DFT results

Calculations on gaseous P(NH2)2⁺ (singlet, cation of: diamidophosphorus) with ωB97X-D3(BJ) yield a P-N distance (center to ligand) of 1.608 Å and a N-P-N angle of 104 degrees.
Calculations on gaseous P(NH2)3⁺ (doublet, cation of: triaminophosphine) with ωB97X-D3(BJ) yield a P-N distance (center to ligand) of 1.633 Å and a N-P-N angle of 109 degrees.
With ωB97X-D3(BJ), we obtain for gaseous P(NMe2)2 (name: bis(dimethylamido)phosphorus) a P-N distance (center to ligand) of 1.698 Å and a N-P-N angle of 100 degrees.